Simulation summary

cubic AlAgO3 [#221] by MACE-MPA-0 (machine-learned potential) → lowest zone-center optical phonon frequency (negative if imaginary) -366.5 cm^-1
Ga2PAs [P3m1], on the lattice of In2PAs by PBEsol → lowest zone-center optical phonon frequency (negative if imaginary) 70.99 cm^-1
cubic HfSnO4 [#216] by PBE → lowest zone-center optical phonon frequency (negative if imaginary) 11.36 cm^-1, mean electronic dielectric constant ε_∞ 2.288, long-wavelength index of refraction (isotropic average) 1.513, n_e − n_o 0.000
Nb3CP2 [R32] by PBEsol → lowest zone-center optical phonon frequency (negative if imaginary) 160.0 cm^-1
monoclinic ordered GaP0.25As0.5Sb0.25 [#8], on the lattice of In4PAs2Sb by PET-MAD-S 1.6+D3(BJ) (machine-learned potential) → lowest zone-center optical phonon frequency (negative if imaginary) 67.00 cm^-1
orthorhombic MnInAl [#69] by PET-OMat-S (machine-learned potential) → lowest zone-center optical phonon frequency (negative if imaginary) 39.52 cm^-1
cubic ordered Sn0.375Si0.625 [#215] by GFN1-xTB (tight binding) → lowest zone-center optical phonon frequency (negative if imaginary) 30.14 cm^-1
YGa2N3 [P-3m1] by PBE → lowest zone-center optical phonon frequency (negative if imaginary) -164.6 cm^-1, mean electronic dielectric constant ε_∞ 9.923, long-wavelength index of refraction (isotropic average) 3.150
Sn2SeTe [R-3m], at 6 GPa by PET-OMat-S (machine-learned potential) → lowest zone-center optical phonon frequency (negative if imaginary) 72.46 cm^-1
PtAgCu4 [Pm] by SevenNet-l3i5 (machine-learned potential) → lowest zone-center optical phonon frequency (negative if imaginary) 48.38 cm^-1
BaCaHf2O6 [P4/mmm] by PET-OMat-S (machine-learned potential) → lowest zone-center optical phonon frequency (negative if imaginary) -133.1 cm^-1
monoclinic K2P4S7 [#15] by PET-OMAD-S (machine-learned potential) → lowest zone-center optical phonon frequency (negative if imaginary) 36.67 cm^-1
tetragonal ordered In0.5Ga0.5P0.5As0.5 [#115] by PBEsol → lowest zone-center optical phonon frequency (negative if imaginary) 46.97 cm^-1
wurtzite CdSe [P63mc], +0.8% biaxial strain in the (11-20) plane by PET-OMAD-S (machine-learned potential) → lowest zone-center optical phonon frequency (negative if imaginary) 33.15 cm^-1
orthorhombic HfWO5 [#51], at 2.5 GPa by PET-MAD-S 1.6 (machine-learned potential) → lowest zone-center optical phonon frequency (negative if imaginary) -243.1 cm^-1
tetragonal SrNiSnH [#129] by PET-OMat-S (machine-learned potential) → lowest zone-center optical phonon frequency (negative if imaginary) -45.31 cm^-1
NbP [I41md], -3% biaxial strain in the (001) plane by PET-MAD-S 1.6 (machine-learned potential) → lowest zone-center optical phonon frequency (negative if imaginary) 179.7 cm^-1
Sb2SeTe2, freestanding sheet, +0.75% biaxial strain in its plane by PBEsol → lowest zone-center optical phonon frequency (negative if imaginary) 50.11 cm^-1
tetragonal ScYAl2O6 [#121] by MACE-MPA-0 (machine-learned potential) → lowest zone-center optical phonon frequency (negative if imaginary) -249.2 cm^-1
tetrataenite (NiFe), at 1.5 GPa by EAM (force field) → lowest zone-center optical phonon frequency (negative if imaginary) 382.3 cm^-1
monoclinic TiPtPd2Si4 [#6] by PET-OMAD-S (machine-learned potential) → lowest zone-center optical phonon frequency (negative if imaginary) 93.72 cm^-1
monoclinic AgCuAl2 [#10], +2.4% biaxial strain in the (001) plane, other dimensions held by EAM (force field) (remark: doubtful: it relaxed to a cell whose proportions differ from the given one's by over 8%) → lowest zone-center optical phonon frequency (negative if imaginary) 76.23 cm^-1
rhombohedral BaNi2Sb2O8 [#146] by CHGNet 0.3.0 (machine-learned potential) → lowest zone-center optical phonon frequency (negative if imaginary) 30.86 cm^-1
cubic FeIr3 [#221] by CHGNet 0.3.0 (machine-learned potential) (remark: not the ground state) → lowest zone-center optical phonon frequency (negative if imaginary) -40.87 cm^-1